Simulation summary

ordered Sn₀.₅Ge₀.₅O (P4/nmm), In dopant on a Sn site, 1/8 substitution
functional: DFT (LDA)
remark: doubtful
total magnetization of the cell: 0.006 Bohr magnetons
maximum spin magnetic moment on a single atom: 0.001 Bohr magnetons